DFT results

r2SCAN-L run on PtGe3Se4Te4 in Cm, #8 (remark: doubtful: it includes the strain energy of another functional's geometry) finished: energy of mixing ΔE_mix (reference states: PtSeTe and GeSeTe, both in space group P21/m) = 55.44 meV/atom
LDA run on Pt3GeSe4Te4 in Cm (remark: doubtful: it includes the strain energy of another functional's geometry) finished: energy of mixing ΔE_mix (reference states: PtSeTe and GeSeTe, both in space group P21/m) = -22.49 meV/atom